Q: What does PET-OMat-S (machine-learned potential) give for KAg2BN2 in I4/mmm?
A: The cell volume per atom is 15 Å^3/atom.

Q: What does SevenNet-l3i5 (machine-learned potential) give for CdInAlO4 in Imma (shear strain of +1.12% between the [001] and [100] directions)?
A: The elastic strain energy is 0.375 meV per atom and the τ_shear is 0.855 GPa.